{"compound": "β-RbCrCl3(100) surface", "system": "18.0 Å slab", "method": "HSE", "remark": "not the ground state", "magnetic moment [μB/atom]": 0.8}
{"compound": "LaPdMnGe2(100) surface", "space_group": "I-4m2, No. 119", "system": "4.2 Å slab", "method": "GGA-PBEsol", "magnetic moment [μB/atom]": 0.6}
{"compound": "TlNi3O6(010) surface", "space_group": "C2/m, No. 12", "system": "12.7 Å slab", "method": "GGA-PBEsol", "magnetic moment [μB/atom]": 0.0}
{"compound": "TbTlSe2(11-20) surface", "space_group": "R-3m, No. 166", "system": "4.1 Å slab", "method": "HSE", "magnetic moment [μB/atom]": 1.5}
{"compound": "NbMoHfTiO8", "space_group": "P2, No. 3", "method": "GGA-PBEsol", "magnetic moment [μB/atom]": 0.2}
{"compound": "MgMnZn6(010) surface", "space_group": "Amm2, No. 38", "system": "8.3 Å slab", "method": "BEEF-vdW", "magnetic moment [μB/atom]": 0.3}
{"compound": "Heusler TiCo2Al(110) surface", "system": "6.1 Å slab", "method": "WC", "magnetic moment [μB/atom]": 0.0}
{"compound": "Mg2MnGaN4", "space_group": "Pmn2_1, No. 31", "method": "r²SCAN", "magnetic moment [μB/atom]": 0.2}
{"compound": "CoPt2Pd2", "space_group": "I4/mmm", "system": "(110) surface, 3.8 Å film", "method": "GGA-PBEsol", "magnetic moment [μB/atom]": 0.7}
{"compound": "NiCo2Ge2(11-20) surface", "space_group": "P-6m2, No. 187", "system": "5.8 Å slab", "method": "r²SCAN", "remark": "not the ground state", "magnetic moment [μB/atom]": 0.6}
{"compound": "Co3Al2Si(110) surface", "space_group": "P4/mmm, No. 123", "system": "7.9 Å slab", "method": "GGA-PBEsol", "magnetic moment [μB/atom]": 0.0}
{"compound": "europium hydride bromide (EuHBr)", "space_group": "P4/nmm, No. 129", "system": "(100) face, 8.1 Å slab", "method": "HISS", "magnetic moment [μB/atom]": 2.3}